{"compound": "ZnSnP2 (zinc tin phosphide)", "space_group": "P-4m2, tetragonal", "system": "point defect Si_P, substituted fraction x = 1/16", "method": "GGA-PBE", "cell parameter a [Å]": 4.046, "c-axis length [Å]": 5.690, "average distance from the dopant site to its 4 nearest neighbors [Å]": 2.489, "lattice volume change on a per-atom basis [%]": 0.336}